{"formula": "thermal ALD of Ru on Ru(0001) from Ru(tmm)(CO)3, then H2O", "case": "doses: 10 Pa for 2 s then 100 Pa for 10 s, with 5 s purges, tmm: trimethylenemethane", "xc": "a mean-field microkinetic model on r2SCAN+rVV10//rev-vdW-DF2 (worse than guessing on published processes)", "remark": "this model missed its lab check; the model has no sink for the precursor's carbon, so any that stays limits growth; self-limited growth", "net Ru growth per cycle (400 °C) [atoms/nm²]": 4.7}